Computed values

* uncovered W(110) substrate, one impact of a neutral 50 eV Ar atom, normal incidence, impact parameters 1.57 and 1.69 Å to two top-layer W atoms, slab at 0 K, depth measured from the topmost host atom, positive inward: r2SCAN molecular dynamics (remark: one trajectory, not a mean) projectile depth at 0.8 fs -3.97 Å, projectile depth at 5 fs -3.32 Å, projectile depth at 9.2 fs -2.67 Å, projectile depth at 13.4 fs -2.02 Å, projectile depth at 17.7 fs -1.37 Å, projectile depth at 22.4 fs -0.73 Å
* uncovered TiN(100) substrate, one impact of a neutral 5 eV H atom, incidence angle 0°, b = 1.08 Å from the topmost N and b = 1.12 Å from Ti 0.2 Å below the top, T$_{slab}$ = 0 K, depth below the uppermost host atom, negative above: r2SCAN molecular dynamics (remark: one trajectory, not a mean; leaves out the loss to the electrons, which may be larger) projectile depth at 0.3 fs -2.61 Å, projectile depth at 2.2 fs -1.98 Å, projectile depth at 4.1 fs -1.35 Å, projectile depth at 6 fs -0.73 Å, projectile depth at 8.7 fs -0.22 Å, projectile depth at 11.2 fs -0.07 Å
* α-cristobalite SiO2(101) with 4.9 single silanols per nm², one impact of a neutral 50 eV Ar atom, incident along the normal, on a line that passes 0.60 Å from H 0.1 Å above the top and 1.31 Å from O 0.3 Å below the top, slab at 0 K, at the moment of the greatest force on the projectile: r2SCAN molecular dynamics (remark: the slab is thin for this impact; one trajectory, not a mean) instantaneous penetration depth of the projectile from the topmost host atom (negative above it) 4.85 Å
* two-dimensional WSe$_{2}$ monolayer, one impact of a neutral 15 eV Ar atom, θ$_{in}$ = 0°, aimed 0.1 Å from the uppermost W atom along a line 1.84 Å and 1.87 Å from top Se atoms, surface at 0 K, depth below the host's top atom, negative if above: r2SCAN molecular dynamics (remark: one trajectory, not a mean) projectile depth at 65 fs -1.23 Å, projectile depth at 79.5 fs -1.89 Å, projectile depth at 92.7 fs -2.54 Å, projectile depth at 105.7 fs -3.19 Å